| Compound | Symmetry | Case | Method | Remark | Surface energy [J/m²] |
|---|---|---|---|---|---|
| ordered LiTa0.25Nb0.75O3 (10-11) surface | R3, No. 146 | - | r²SCAN | - | 1.2 |
| Ti4Co3 (02-21) surface | R-3, No. 148 | - | r²SCAN | - | 2.2 |
| ordered Hg0.75Zn0.25Se (102) surface | I-42m, No. 121 | - | r2SCAN+rVV10 | - | 0.4 |
| RaAs8 | P-1 | (100) surface | r²SCAN | - | 0.4 |
| MnFe3Si4 | R3 | (10-11) surface | r²SCAN | - | 1.9 |
| CaLaGa3S7 (102) surface | P2_1, No. 4 | - | r2SCAN+rVV10 | - | 0.7 |
| Sc3IrO6 (11-23) surface | R-3, No. 148 | - | r²SCAN | may be polar | 1.6 |
| Gd3Ni7B2 (10-10) surface | P6_3/mmc, No. 194 | - | r²SCAN | - | 1.6 |
| Ca4S3 (01-18) surface | R-3m, No. 166 | - | r2SCAN+rVV10 | - | 0.6 |
| Sc3CrO6 (0001) surface | R-3, No. 148 | - | r²SCAN | may be polar | 1.7 |
| CaPrSi3 (111) surface | Cmcm, No. 63 | - | r²SCAN | - | 0.8 |
| In3Se2 (01-18) surface | R-3m, No. 166 | - | r2SCAN+rVV10 | perhaps lowered by a distortion | 0.2 |